DFT results

Within DFT-r2SCAN, interstitial Ta (Ta_i) diffusion in diamond cubic Si (Fd-3m, No. 227) (path: the lowest for long-range travel, charge +1) (remark: this method missed its lab check) is found to have an E_m(ΔV/V_0 = -1.5%, hydrostatic strain) of 2.447 eV, an E_m(ΔV/V_0 = +1.5%, hydrostatic strain) of 2.211 eV, a migration energy at -2% biaxial strain in the (001) plane for the most favorable orientation of 2.432 eV, a migration energy at +2% biaxial strain in the (001) plane for the most favorable orientation of 2.040 eV, an E_m under [110] uniaxial stress at -1% strain (most favourable orientation) of 2.307 eV and an E_m under [110] uniaxial stress at +1% strain (most favourable orientation) of 2.224 eV.